Within r2SCAN+rVV10, the reaction [C4H12NSi]* + MoCp2H2 → H* + [C4H12NSi]MoH(C5H5)2* (MoCp2H2 = bis(cyclopentadienyl)dihydridomolybdenum) at a full inhibitor layer of bis(dimethylamino)dimethylsilane (bound by SiMe2(NMe2)2 → SiC4H12N* + C2H6N*; 1.3 per nm²) on bare W(110) (1.48 nm² cell) (remark: not checked against measurements; from a constrained structure, not a true saddle) is found to have an apparent barrier (transition state vs. separated reactants) of 1.86 eV and an E_TS − E_IS, with the adsorbed state as initial state (IS) of 2.55 eV.

the gas-phase reaction Rh(tfac)3 → Rh(tfac)2 + tfac (tfac: trifluoroacetylacetonato) was studied in a collision-limit estimate on ωB97M(2)//PBE0-D3(BJ) (remark: not checked against measurements), where its upper bound on log10(k∞/s⁻¹) at 200 °C equals -12.9, its upper bound on log10(k∞/s⁻¹) at 300 °C equals -6.8 and its upper bound on log10(k∞/s⁻¹) at 400 °C equals -2.5.

Within r2SCAN+rVV10, a surface Ti atom (bonded to 7 Si, and to Cl and Al of the adsorbate; 0.1 Å above the adsorbate-free surface's top heavy atom) beside reacted AlCl3 (inserted into a surface bond) on pristine C54 TiSi2(001) (adsorbed at an areal density of 0.64/nm²) (remark: the thin slab distorts; the surface is metastable, as it has a lower form; other products may be lower) is found to have a Ti-Si bond length (min) of 2.58 angstrom, a distance from Ti to its farthest bonded Si neighbor of 2.82 angstrom, an interatomic distance of the Ti-Cl bond (substrate to adsorbate) of 2.46 angstrom and an interatomic distance of the Ti-Al bond (substrate to adsorbate) of 2.89 angstrom.

Within DFT-r2SCAN, the 14 Ga atoms in amorphous indium gallium zinc oxide with an atomic ratio of In:Ga:Zn = 2:1:2 (no defects, quench #3) (remark: not checked against measurements; a learned potential made the glass) is found to have a width (standard deviation) of the distribution of initial-state 1s shifts over gallium atoms of 0.18 eV, a minimum initial-state Ga 1s binding energy shift relative to the mean of -0.33 eV and a ΔBE_max(Ga 1s) (initial-state approximation, referenced to the site average) of 0.34 eV.

the gas-phase reaction InH2(iPr) → InH + C3H8 was studied in ωB97M(2)//PBE0-D3(BJ) (remark: not checked against measurements), where its 298 K reaction enthalpy equals -36.5 kJ/mol.

Within dielectric-dependent range-separated hybrid r2SCAN, free-standing 2H-WS2 ML with Co at one W site and an H atom adsorbed beside it (remark: a charge is only barely stable) is found to have a thermodynamically stable charge state with the Fermi level at mid-gap of 0.00 e, a most positive thermodynamically stable charge of 1 e and a minimum stable defect charge q_min of -2 e.

Within DFT (LDA), La,Ta-codoped polar orthorhombic ZrO2 (Pca2₁) with 6.25% La and 6.25% Ta on the cation sites ((001) film, ε_xx = ε_yy = -2%, single SQS cell (Zr28La2Ta2O64)) (remark: not checked against measurements) is found to have a mean static dielectric constant at fixed strain of 25.8, a κ along the surface normal of the film (static, fixed strain) of 29.2, an ε_∞ (mean) of 5.54, a κ along the long axis a (static, fixed strain) of 21.2, an ε_b at fixed strain (static) of 27.2 and an ε_c at fixed strain (static, polar axis) of 29.2.

the reaction of the F⁻ anion with the silicon nitride model compound Si(NH2)F2-NHSiH3 to break the Si–N bond under aqueous conditions (associative pathway, 3 additional explicit waters, etchant concentration 1 mol/L) was studied in LC-ωPBE-D3(BJ)/SMD//B3LYP-D4 (remark: this method missed its lab check), where its Gibbs energy of the seventh transition state relative to the separated reactants (Si-N breaks, 25 °C) equals 24.0 kJ/mol and its G(product complex) − G(separated reactants) at 25 °C equals -45.3 kJ/mol.

The reaction Ta-O + H2 → Ta-H + H-O of one molecule with one Ta-O bond in amorphous Ta2O5 (at one 2.02 Å bond picked as typical, with the attacked Ta bonded to 6 O, and the leaving O to 2 Ta at an angle of 167° to the bond, at the transition state) was studied in r2SCAN+rVV10 (remark: a learned potential made the glass; reducing the cations instead may be far more favourable; the attacked bond doesn't fully break; a higher saddle may lie on the way), where its imaginary wavenumber ν̃‡ with the spectator glass atoms fixed equals 337 1/cm, its distance of the departing oxygen atom from the attacked tantalum atom equals 2.29 angstrom, its distance between the attacked Ta and the attacking H of the molecule equals 1.80 angstrom, its attacking hydrogen–transferred hydrogen separation equals 1.58 angstrom and its distance d(O–H) between the leaving and transferred atoms equals 0.99 angstrom.

Within DFT-r2SCAN, polar orthorhombic (Pca21) Hf0.5Zr0.5O2 with Gd on 3.12% of the cation sites, Sc on 3.12% of the cation sites and compensating vacancies on 1.56% of the O sites (stress-free, one quasi-random Hf15Zr15GdScO63 cell, single domain, axis 1 the long one and 3 along the polarization as counted from fluorite) (remark: not checked against measurements) is found to have an e33 of -1.29 C/m², an e31 of -1.52 C/m², an e32 of -1.64 C/m², an e15 of -0.21 C/m² and an e24 of 0.64 C/m².

Within DFT-HSE06, the P_Si-V_O associate in α-quartz silicon(IV) oxide (charge 0, spin 1/2, about C1 symmetry, nucleus: P with 3 O at 1.60 to 1.64 Å, part of the defect, 2.62 Å from the atom with the most spin) (remark: the isotropic part lacks core polarization) is found to have a smallest-magnitude principal value of the ³¹P hyperfine tensor of 1595 MHz, a ³¹P hyperfine parameter A_yy (principal value of intermediate magnitude) of 1659 MHz and a largest-magnitude eigenvalue of A(³¹P) of 1882 MHz.

Within PBEsol ΔSCF on r2SCAN+rVV10 geometries, a C atom (in C4H10Al; bonded to 2 H, C and Al; one of 2 alike) of the adsorbed product of the step N-H* + AlEt3 → N-AlEt2* + C2H6 on β-Si3N4(0001) with 6.0 NH2 and 6.0 NH per nm² (coverage 0.67 per nm²) (remark: its lab check passed, but had no case like this; the product may have lower forms) is found to have an E_B(C 1s) (adsorbate-free surface E_vac = 0, calibrated to one experimental line) of 286.95 eV.

Within scalar-relativistic LDA, the isolated neutral He–Fe diatomic system (lowest electronic state found, unrestricted calculation) (remark: unlike r2SCAN's) is found to have a N↑ − N↓ at 0.7 Å separation of 2, a N↑ − N↓ at 1.3 Å separation of 2 and a N↑ − N↓ at 1.4 Å separation of 2.

Within rev-vdW-DF2 on r2SCAN+rVV10 geometries, one Pd atom on free-standing monolayer 1H-MoTe2 with one Mo vacancy (remark: the same calculation in r2SCAN+rVV10 missed its lab check) is found to have a binding energy at the most stable site, relative to the free atom (positive = bound) of 5.67 eV, an energy at the penetration transition state, referenced to the free atom of -3.16 eV, a most favorable site energy, adatom on the perfect sheet as reference of -3.14 eV and a ΔE_TS for passing through the sheet (ref. adatom on pristine sheet) of -0.63 eV.

Within r2SCAN+rVV10, a 5-layer stack of WSe2 in AbA CaC BcB CbC BaB stacking (stacking listed bottom to top, anions in uppercase) (remark: not checked against measurements) is found to have a mean electrostatic potential at the atomic positions in layer 5 referenced to that in layer 4 (bottom layer counted first) of -53.9 mV and a sheet density of electrons donated by layer 4 to layer 5 above of 1.49 ×10¹² cm⁻².

tetragonal HfO2 (P42/nmc) doped with nitrogen on 3.12% of the anion sites, charge-balanced by oxygen vacancies on 1.56% of the O sites (constrained to polar-phase (111) (ε_biaxial = 0%), own most stable orientation, Hf32O61N2 per cell) was studied in r2SCAN+rVV10 (remark: not checked against measurements; the tetragonal cell is distorted, and is tetragonal only on average), where its ε_∞ (mean) equals 4.83.

The Si_Ga-V_O associate in indium gallium zinc oxide (P2/m) (cation-ordered model, O sublattice site surrounded by 2 Ga + 2 Zn at 1.99 Å on average, spin moment 1 μB at charge +2 and 0 μB at charge +1, higher-energy local minimum at charge +2) was studied in DFT-r2SCAN (remark: one charge is never the lowest (negative U); the pair isn't bound at some charges; such energies were too low in their lab check), where its vertical photoionisation energy for hole release from charge state +2 equals 1.76 eV.

Dy/F co-substituted rutile TiO2 (1 Ti-site Dy and 1 O-site F per 8 f.u.) (Cm symmetry, lowest in energy of the configurations tested, zero-stress cell, axes as in ideal rutile (a ≤ b), single domain at constant strain and 0 K) was studied in r2SCAN+rVV10 with PBEsol's Born charges and ε∞ (remark: this method missed its lab check; undoped rutile TiO2 comes out much too soft), where its smallest eigenvalue of the static dielectric tensor equals 32.0, its second-largest eigenvalue of the total (electronic + ionic) dielectric tensor equals 62.6 and its largest principal zero-frequency dielectric constant equals 106.

borosilicate glass (4 B : 15 Si) with a single Ru interstitial (defect charge +1, ensemble average over cells) was studied in DFT-r2SCAN (remark: the glass is a bond-switching model), where its Bader charge of Ru at the transition state of migration equals 0.82 e, its total magnetic moment at the transition state of migration equals 3 Bohr magnetons, its nearest-neighbor distance of Ru at the transition state of migration equals 2.29 angstrom and its distortion energy of the amorphous matrix at the saddle point for migration equals 0.40 eV.

Within detailed balance with unit sticking on r2SCAN+rVV10//rev-vdW-DF2, Ru(10-11) with adsorbed NH3 (remark: the same calculation in rev-vdW-DF2 missed its lab check on binding energies) is found to have a log10 of the thermal desorption rate constant k_des in s⁻¹ at 200 °C of 2.0, a log10 of the thermal desorption rate constant k_des in s⁻¹ at 300 °C of 4.2 and a log10 of the thermal desorption rate constant k_des in s⁻¹ at 400 °C of 5.7.

A Ga atom (bonded to 4 O; 3.04 Å from the defect) at an O vacancy holding two H (charge +2; as one H on metal and a hydroxyl; the missing O was bonded to 4 Ga; nearest metals Ga at 1.8 Å, Ga at 2.0 Å, Ga at 2.2 Å, Ga at 2.2 Å and Ga at 3.3 Å) in amorphous In-Ga-O with In:Ga = 1:2 was studied in DFT-r2SCAN (remark: such values missed their lab check; a learned potential made the glass), where its ⁷¹Ga quadrupolar coupling constant C_Q equals 11.6 MHz and its EFG tensor asymmetry equals 0.38.

An In atom (bonded to 6 O; 2.61 Å from the defect) at interstitial H (charge +1; as a hydroxyl; nearest metals Zn at 2.5 Å, In at 2.6 Å, In at 2.6 Å, Zn at 2.6 Å and Zn at 2.9 Å) in amorphous In-Zn-O with In:Zn = 1:1 was studied in HSE06 on r2SCAN geometries (remark: such values missed their lab check, which had only other elements; a learned potential made the glass; includes a lasting rearrangement of the glass), where its ¹¹⁵In nuclear quadrupole coupling constant (C_Q) equals -191 MHz.

gaseous Sn(OH)(dmamp) (name: (1-dimethylamino-2-methyl-2-propoxo)(hydroxo)tin) was studied in B2GP-PLYP-D3(BJ)//ωB97X-D3(BJ) (remark: not checked against measurements), where its vertical IP equals 8.26 eV, its adiabatic ionization energy equals 7.77 eV, its adiabatic EA (anion rearranges during geometry optimization) equals -0.07 eV and its vertical detachment energy of the rearranged anion equals 1.01 eV.

Within DFT-r2SCAN, Mo_Al in corundum (aluminium oxide) is found to have a shortest Mo–O bond length, q = 0 of 2.04 angstrom, an off-center displacement of Mo (charge state 0) of 0.01 angstrom, a shortest Mo–O bond length, q = -1 of 2.10 angstrom, an off-center displacement of Mo (charge state -1) of 0.08 angstrom, a shortest Mo–O bond length, q = -2 of 2.12 angstrom and an off-center displacement of Mo (charge state -2) of 0.06 angstrom.